First-principles data

Crystal, Space group, System, Theory, Remark, Result
tetragonal CoGe₂, I4/mcm, "(101) face, film thickness 7.5 Å", PET-OMat-S (machine-learned potential), -, surface energy 0.94 J/m2
monoclinic Cl₂HgS₂Sb₂, C2/m, -, r²SCAN, -, bulk modulus 14 GPa
MgMnAu2, P4/mmm, -, HSE06, -, density of states within about 0.2 eV of the Fermi level 0.275 states/eV per atom; spin polarisation near the Fermi level -18.35 %; largest spin moment on one atom 4.425 μB
ilmenite LiNbO₃, -, "tantalum atom occupying a lithium lattice site, sublattice concentration 1/8", r²SCAN, -, substitution energy 2.28 eV
Mn2Fe4Co, R3m, -, r²SCAN+rVV10, -, net moment 2.90 μB/atom
Co5GaAl4, P4/mmm, "(110) surface, 6.0 Å film", LDA, -, work function 5.00 eV
cubic Fe₃Si, Fm-3m, "titanium atom occupying a silicon lattice site, sublattice concentration 1/8", r²SCAN, doubtful, density of states within about 0.4 eV of the Fermi level 0.747 states/eV per atom; spin polarisation near the Fermi level -41.89 %; net spin moment of the cell 52.36 μB; largest spin moment on one atom 2.725 μB
InTe, Fm-3m, "S substituting for Te, 1 in 16", PBEsol, -, density of states within about 0.4 eV of the Fermi level 0.430 states/eV per atom